Computed values

HSE06 hybrid DFT run on hexagonal GaN, substitutional Ti impurity at the Ga site, charge 0, spin 1/2, about Cs symmetry, nucleus: Ga with 4 N at 1.93 to 1.95 Å, 3.23 Å from the atom with the most spin, mean of 2 alike (remark: the isotropic part lacks core polarization) finished: Fermi contact term for ⁶⁹Ga = 60.6 MHz, b(⁶⁹Ga) (axial hf term, A∥ = a + 2b) = 2.30 MHz
HSE06 hybrid DFT run on monoclinic InGaZnO₄ (P2/m, No. 10), substitutional Hf impurity at the In site paired with a native O interstitial, Ga and Zn ordered in rows, charge +2, spin 1/2, on the In site with 6 O at a mean 2.19 Å, about Cs symmetry, nucleus: Ga with 5 O at 1.86 to 2.22 Å, 2.22 Å from the atom with the most spin (remark: the isotropic part lacks core polarization) finished: Fermi contact term for ⁶⁹Ga = 1.11 MHz, b(⁶⁹Ga) (axial hf term, A∥ = a + 2b) = 0.48 MHz
HSE06 hybrid DFT run on beta-Ga₂O₃, gallium–oxygen divacancy, charge 0, spin 1/2, on the Ga site with 4 O at a mean 1.84 Å and the O site with 3 Ga at a mean 1.91 Å, about Cs symmetry, nucleus: Ga with 6 O at 1.91 to 2.14 Å, 1.98 Å from the atom with the most spin, mean of 2 alike (remark: the isotropic part lacks core polarization) finished: Fermi contact term for ⁶⁹Ga = -85.3 MHz, b(⁶⁹Ga) (axial hf term, A∥ = a + 2b) = -0.80 MHz